Simulation summary

TaMoS$_2$Se$_2$ (space group Pmc2$_1$, orthorhombic), neutral sulfur vacancy (next to 1 Mo and 2 Ta), 24-atom cell, from the pure elements; r2SCAN+D3(BJ); defect formation energy 3.43 eV
Al2AsBi (space group I-42d), neutral Al vacancy, 32-atom cell, from the pure elements; PET-OMat-S (machine-learned potential); defect formation energy 2.10 eV
SnPtS$_3$Te (space group P3m1, trigonal), neutral tellurium vacancy, 24-atom cell, from the pure elements; vdW-DF (remark: doubtful: it relaxed to a cell whose proportions differ from the given one's by over 8%); defect formation energy -0.57 eV
plutonium(III) oxysulfide (space group P-3m1, trigonal), neutral sulfur vacancy, 30-atom cell, from the pure elements; r²SCAN (remark: doubtful: it includes the strain energy of another functional's geometry); defect formation energy 4.20 eV
InGa$_7$PSb$_7$ (space group Cm, monoclinic), neutral gallium vacancy (site 7 of 7), 32-atom cell, from the pure elements; LDA (remark: doubtful: it includes the strain energy of another functional's geometry); defect formation energy 2.19 eV
ScPd$_2$Ni (space group P4/mmm, tetragonal), neutral antisite palladium on the scandium sublattice, 32-atom cell, from the pure elements; PBEsol; defect formation energy 3.24 eV
YLuSc$_2$O$_6$ (space group R3, rhombohedral), neutral antisite scandium on the lutetium sublattice, 40-atom cell, from the pure elements; OFR2 (remark: doubtful: it includes the strain energy of another functional's geometry); defect formation energy 0.16 eV
InGa6As6Sb (space group Cm), neutral As-on-Ga antisite (site 6 of 6), 42-atom cell, from the pure elements; PBEsol; defect formation energy 1.79 eV
Co$_6$AlGe (space group P4/mmm, tetragonal), neutral cobalt vacancy (site 2 of 3), 32-atom cell, from the pure elements; r²SCAN (remark: doubtful: it includes the strain energy of another functional's geometry); defect formation energy 1.79 eV
NiSbO$_2$ (space group C222$_1$, orthorhombic), neutral antimony vacancy, 32-atom cell, from the pure elements; HSE06 (remark: doubtful: it includes the strain energy of another functional's geometry); defect formation energy -0.24 eV
Y2Sn3Sb (space group I41/amd), neutral Y-on-Sn antisite (12-fold site), 24-atom cell, from the pure elements; LDA (remark: doubtful: it includes the strain energy of another functional's geometry); defect formation energy 0.91 eV
PdMoP$_2$ (space group P6$_3$/mmc, hexagonal), neutral antisite phosphorus on the palladium sublattice, 32-atom cell, from the pure elements; mBEEF (remark: doubtful: it includes the strain energy of another functional's geometry); defect formation energy 2.86 eV